First-principles data

* LiLa2CuO2Te2 (P-4m2): DFT (r2SCAN) (remark: doubtful) electron effective mass 0.58 m_0
* Ag2Al (Cmc21): DFT (r2SCAN) electronic density of states near the Fermi level (within about 0.2 eV) 0.286 states/eV per atom